Computed values

According to r²SCAN, cubic TaNbMoFe (space group No. 216) has a ⟨q_Bader⟩(Ta) of 0.64 e, a ⟨q_Bader⟩(Nb) of 0.78 e, a ⟨q_Bader⟩(Mo) of -0.76 e and a ⟨q_Bader⟩(Fe) of -0.66 e. At the r2SCAN+rVV10 level, orthorhombic SnTe2 (space group No. 61) shows a ⟨q_Bader⟩(Sn) of 0.69 e and a ⟨q_Bader⟩(Te) of -0.34 e. At the r²SCAN level, monoclinic Li3MnV2Se6 (space group No. 12) shows a ⟨q_Bader⟩(Li) of 0.90 e, a ⟨q_Bader⟩(Mn) of 1.22 e, a ⟨q_Bader⟩(V) of 1.40 e and a ⟨q_Bader⟩(Se) of -1.12 e. According to r²SCAN, triclinic PtScF6 (space group No. 2) has a ⟨q_Bader⟩(Pt) of 1.74 e, a ⟨q_Bader⟩(Sc) of 2.26 e and a ⟨q_Bader⟩(F) of -0.67 e. At the r²SCAN level, Ruddlesden–Popper Nd2Ti2O5S2 shows a ⟨q_Bader⟩(Nd) of 2.06 e, a ⟨q_Bader⟩(Ti) of 2.32 e, a ⟨q_Bader⟩(O) of -1.24 e and a ⟨q_Bader⟩(S) of -1.29 e. At the r²SCAN level, tetragonal Nb5Si2As (space group No. 140) shows a ⟨q_Bader⟩(Nb) of 0.76 e, a ⟨q_Bader⟩(Si) of -1.19 e and a ⟨q_Bader⟩(As) of -1.43 e. According to r²SCAN, tetragonal NbV4Mn5 (space group No. 123) has a ⟨q_Bader⟩(Nb) of 0.35 e, a ⟨q_Bader⟩(V) of 0.58 e and a ⟨q_Bader⟩(Mn) of -0.53 e. At the r²SCAN level, monoclinic SrSi7N10 (space group No. 7) shows a ⟨q_Bader⟩(Sr) of 1.65 e, a ⟨q_Bader⟩(Si) of 3.20 e and a ⟨q_Bader⟩(N) of -2.41 e. At the r²SCAN level, CsCl-type SmZn shows a ⟨q_Bader⟩(Sm) of 1.19 e and a ⟨q_Bader⟩(Zn) of -1.19 e. According to r²SCAN, orthorhombic Sr2NiAuSn4 (space group No. 38) has a ⟨q_Bader⟩(Sr) of 1.40 e, a ⟨q_Bader⟩(Ni) of -0.59 e, a ⟨q_Bader⟩(Au) of -1.18 e and a ⟨q_Bader⟩(Sn) of -0.26 e. At the r²SCAN level, Rh3PtB2 (space group Pm) shows a ⟨q_Bader⟩(Rh) of -0.05 e, a ⟨q_Bader⟩(Pt) of -0.35 e and a ⟨q_Bader⟩(B) of 0.25 e. According to r²SCAN, PdCu6Ge2 (space group Immm) has a ⟨q_Bader⟩(Pd) of -0.36 e, a ⟨q_Bader⟩(Cu) of 0.06 e and a ⟨q_Bader⟩(Ge) of 0.00 e. According to r²SCAN, orthorhombic Cu14GeSi (space group No. 38) has a ⟨q_Bader⟩(Cu) of 0.00 e, a ⟨q_Bader⟩(Ge) of -0.07 e and a ⟨q_Bader⟩(Si) of 0.05 e. At the r2SCAN+rVV10 level, hexagonal La6FeBi2 (space group No. 189) shows a ⟨q_Bader⟩(La) of 0.85 e, a ⟨q_Bader⟩(Fe) of -1.63 e and a ⟨q_Bader⟩(Bi) of -1.74 e. At the r²SCAN level, Tl5Cu14Se10 (space group C2/m) shows a ⟨q_Bader⟩(Tl) of 0.57 e, a ⟨q_Bader⟩(Cu) of 0.33 e and a ⟨q_Bader⟩(Se) of -0.74 e. At the r²SCAN level, orthorhombic SrRhIr (space group No. 74) shows a ⟨q_Bader⟩(Sr) of 1.31 e, a ⟨q_Bader⟩(Rh) of -0.54 e and a ⟨q_Bader⟩(Ir) of -0.77 e. At the r²SCAN level, monoclinic Pb2OsO6 (space group No. 14) shows a ⟨q_Bader⟩(Pb) of 1.63 e, a ⟨q_Bader⟩(Os) of 2.79 e and a ⟨q_Bader⟩(O) of -1.01 e. At the r²SCAN level, tetragonal Ca2TiPt3Ge4 (space group No. 115) shows a ⟨q_Bader⟩(Ca) of 1.44 e, a ⟨q_Bader⟩(Ti) of 1.37 e, a ⟨q_Bader⟩(Pt) of -1.31 e and a ⟨q_Bader⟩(Ge) of -0.08 e. At the r²SCAN level, Sc3CuIn3Si2 (space group P-62m) shows a ⟨q_Bader⟩(Sc) of 1.49 e, a ⟨q_Bader⟩(Cu) of -0.76 e, a ⟨q_Bader⟩(In) of -0.25 e and a ⟨q_Bader⟩(Si) of -1.47 e. According to r2SCAN+rVV10, C8H7O2RbTe (space group P21/c) has a ⟨q_Bader⟩(Rb) of 0.86 e, a ⟨q_Bader⟩(H) of 0.06 e, a ⟨q_Bader⟩(C) of 0.17 e, a ⟨q_Bader⟩(O) of -1.21 e and a ⟨q_Bader⟩(Te) of -0.27 e. At the r²SCAN level, orthorhombic HfCoCu (space group No. 63) shows a ⟨q_Bader⟩(Hf) of 1.50 e, a ⟨q_Bader⟩(Co) of -1.07 e and a ⟨q_Bader⟩(Cu) of -0.42 e. At the r²SCAN level, trigonal AcMgOsO6 (space group No. 149) shows a ⟨q_Bader⟩(Mg) of 1.76 e, a ⟨q_Bader⟩(Ac) of 2.42 e, a ⟨q_Bader⟩(Os) of 2.79 e and a ⟨q_Bader⟩(O) of -1.16 e. At the r²SCAN level, orthorhombic CsYHgF6 (space group No. 74) shows a ⟨q_Bader⟩(Cs) of 0.95 e, a ⟨q_Bader⟩(Y) of 2.38 e, a ⟨q_Bader⟩(Hg) of 1.34 e and a ⟨q_Bader⟩(F) of -0.78 e. At the r²SCAN level, tetragonal Ta3Ru (space group No. 123) shows a ⟨q_Bader⟩(Ta) of 0.42 e and a ⟨q_Bader⟩(Ru) of -1.25 e.